Computed values

La₄PdSn₃ in Pmm2
functional: DFT-r2SCAN
number of 5s electrons per tin atom in filled states: 1.3
normalized first moment of the occupied Sn 5s projected density of states about EF: -7.20 eV
number of 5p electrons per tin atom in filled states: 2.8
normalized first moment of the occupied Sn 5p projected density of states about EF: -1.93 eV

Pd3Se4 in R-3m
functional: r2SCAN+rVV10
number of 4d electrons per palladium atom in filled states: 8.9
normalized first moment of the occupied Pd 4d projected density of states about EF: -3.45 eV
number of 4p electrons per selenium atom in filled states: 4.2
normalized first moment of the occupied Se 4p projected density of states about EF: -3.44 eV

Cu₃Te₂ in P4̄2₁m
functional: DFT-r2SCAN
number of 3d electrons per copper atom in filled states: 9.8
normalized first moment of the occupied Cu 3d projected density of states about EF: -2.81 eV
number of 5s electrons per tellurium atom in filled states: 1.8
normalized first moment of the occupied Te 5s projected density of states about EF: -11.88 eV
number of 5p electrons per tellurium atom in filled states: 4.7
normalized first moment of the occupied Te 5p projected density of states about EF: -3.56 eV

C10H6Cl2O2 in P212121
functional: r2SCAN+rVV10
number of 2p electrons per carbon atom in filled states: 2.7
mean energy of the filled carbon 2p states measured from the valence band edge: -5.38 eV
number of 1s electrons per hydrogen atom in filled states: 0.6
mean energy of the filled hydrogen 1s states measured from the valence band edge: -6.61 eV
number of 2p electrons per oxygen atom in filled states: 4.6
mean energy of the filled oxygen 2p states measured from the valence band edge: -5.83 eV

ordered AgGa₀.₅Al₁.₅ in P2₁/m
functional: DFT-r2SCAN
number of 3p electrons per aluminum atom in filled states: 2.2
normalized first moment of the occupied Al 3p projected density of states about EF: -3.93 eV

CrMnCo2 in P4/mmm
functional: DFT-r2SCAN
number of 3d electrons per chromium atom in filled states: 5.0
normalized first moment of the occupied Cr 3d projected density of states about EF: -2.52 eV
number of 3d electrons per manganese atom in filled states: 5.8
normalized first moment of the occupied Mn 3d projected density of states about EF: -2.68 eV
number of 3d electrons per cobalt atom in filled states: 7.8
normalized first moment of the occupied Co 3d projected density of states about EF: -2.39 eV

NiRhPdPt in I4̄m2
functional: DFT-r2SCAN
number of 3d electrons per nickel atom in filled states: 8.7
normalized first moment of the occupied Ni 3d projected density of states about EF: -1.93 eV
number of 4d electrons per rhodium atom in filled states: 8.2
normalized first moment of the occupied Rh 4d projected density of states about EF: -2.66 eV
number of 4d electrons per palladium atom in filled states: 9.2
normalized first moment of the occupied Pd 4d projected density of states about EF: -3.33 eV

BaNiGe in P2₁3
functional: DFT-r2SCAN
number of 5p electrons per barium atom in filled states: 6.0
normalized first moment of the occupied Ba 5p projected density of states about EF: -13.61 eV
number of 3d electrons per nickel atom in filled states: 9.0
normalized first moment of the occupied Ni 3d projected density of states about EF: -1.68 eV
number of 4s electrons per germanium atom in filled states: 1.6
normalized first moment of the occupied Ge 4s projected density of states about EF: -8.38 eV

C54 RuAl₂
functional: DFT-r2SCAN
number of 4d electrons per ruthenium atom in filled states: 7.6
mean energy of the filled ruthenium 4d states measured from the valence band edge: -2.96 eV
number of 3p electrons per aluminum atom in filled states: 2.1
mean energy of the filled aluminum 3p states measured from the valence band edge: -4.50 eV

C₂₂H₁₈O₈Zn in C2
functional: r2SCAN+rVV10
number of 2p electrons per oxygen atom in filled states: 4.8
mean energy of the filled oxygen 2p states measured from the valence band edge: -4.90 eV

C₁₅H₁₀AgN₅O₄ in P2₁
functional: r2SCAN+rVV10
number of 2p electrons per nitrogen atom in filled states: 3.2
mean energy of the filled nitrogen 2p states measured from the valence band edge: -5.76 eV
number of 1s electrons per hydrogen atom in filled states: 0.6
mean energy of the filled hydrogen 1s states measured from the valence band edge: -6.52 eV

C₁₁H₁₂O₅N₂ in P1
functional: r2SCAN+rVV10
number of 2p electrons per nitrogen atom in filled states: 2.8
mean energy of the filled nitrogen 2p states measured from the valence band edge: -6.32 eV

YNi₅Ga₇ in Imm2
functional: DFT-r2SCAN
number of 4p electrons per gallium atom in filled states: 2.3
normalized first moment of the occupied Ga 4p projected density of states about EF: -4.10 eV

stage-2 LiC₁₂
functional: r2SCAN+rVV10
number of 2p electrons per carbon atom in filled states: 2.9
normalized first moment of the occupied C 2p projected density of states about EF: -7.90 eV

MgNi₂Si in Pnma
functional: DFT-r2SCAN
number of 3d electrons per nickel atom in filled states: 9.0
normalized first moment of the occupied Ni 3d projected density of states about EF: -1.99 eV
number of 3p electrons per silicon atom in filled states: 3.5
normalized first moment of the occupied Si 3p projected density of states about EF: -4.09 eV

Ca₃Rh₂P₃ in Cmcm
functional: DFT-r2SCAN
number of 4d electrons per rhodium atom in filled states: 8.5
normalized first moment of the occupied Rh 4d projected density of states about EF: -3.13 eV
number of 3p electrons per phosphorus atom in filled states: 4.2
normalized first moment of the occupied P 3p projected density of states about EF: -3.61 eV

Rb₂BaPbSb₂ in Pmc2₁
functional: r2SCAN+rVV10
number of 6p electrons per lead atom in filled states: 2.5
number of 5s electrons per antimony atom in filled states: 1.7
mean energy of the filled antimony 5s states measured from the valence band edge: -8.29 eV
number of 5p electrons per antimony atom in filled states: 4.3
mean energy of the filled antimony 5p states measured from the valence band edge: -1.43 eV

RhPt12Cu3 in P4/mmm
functional: DFT-r2SCAN
number of 4d electrons per rhodium atom in filled states: 8.2
normalized first moment of the occupied Rh 4d projected density of states about EF: -2.78 eV
number of 5d electrons per platinum atom in filled states: 9.0
normalized first moment of the occupied Pt 5d projected density of states about EF: -3.48 eV
number of 3d electrons per copper atom in filled states: 9.7
normalized first moment of the occupied Cu 3d projected density of states about EF: -2.28 eV

Mo₆AlSn in Pm3̄
functional: DFT-r2SCAN
number of 5p electrons per tin atom in filled states: 2.8
normalized first moment of the occupied Sn 5p projected density of states about EF: -4.15 eV

Ba₂MgNiIn₆ in R3̄m
functional: DFT-r2SCAN
number of 5p electrons per indium atom in filled states: 2.4
normalized first moment of the occupied In 5p projected density of states about EF: -2.56 eV

SnNb₂O₆ in R3m
functional: DFT-r2SCAN
number of 5s electrons per tin atom in filled states: 1.7
mean energy of the filled tin 5s states measured from the valence band edge: -3.50 eV
number of 5p electrons per tin atom in filled states: 1.0
mean energy of the filled tin 5p states measured from the valence band edge: -2.68 eV
number of 4d electrons per niobium atom in filled states: 2.5
mean energy of the filled niobium 4d states measured from the valence band edge: -4.22 eV

C₆H₄Cl₂CoN₂ in Pnma
functional: r2SCAN+rVV10
number of 1s electrons per hydrogen atom in filled states: 0.7
mean energy of the filled hydrogen 1s states measured from the valence band edge: -6.42 eV
number of 3p electrons per chlorine atom in filled states: 5.6
mean energy of the filled chlorine 3p states measured from the valence band edge: -2.85 eV

Tl₃La₂NdTe₆ in C2/m
functional: r2SCAN+rVV10
number of 6s electrons per thallium atom in filled states: 1.9
mean energy of the filled thallium 6s states measured from the valence band edge: -5.02 eV
number of 6p electrons per thallium atom in filled states: 1.0
number of 5d electrons per lanthanum atom in filled states: 1.8
number of 4f electrons per lanthanum atom in filled states: 0.2
mean energy of the filled lanthanum 4f states measured from the valence band edge: -1.60 eV

Mg₃Ir₄Ga₄ in Immm
functional: DFT-r2SCAN
number of 5d electrons per iridium atom in filled states: 8.4
normalized first moment of the occupied Ir 5d projected density of states about EF: -2.52 eV
number of 4s electrons per gallium atom in filled states: 1.2
normalized first moment of the occupied Ga 4s projected density of states about EF: -6.56 eV
number of 4p electrons per gallium atom in filled states: 2.2
normalized first moment of the occupied Ga 4p projected density of states about EF: -3.93 eV